Calculated properties

hybrid DFT (HSE06) gives MoRh (space group P2/m, no. 10) a V/N of 14.2 Å^3/atom.